First-principles data

monoclinic ordered CaAl1.5Ga2.5 [P2, #3]
functional: PET-OMAD-S (machine-learned potential)
energy relative to the C222 order: 51.36 meV/atom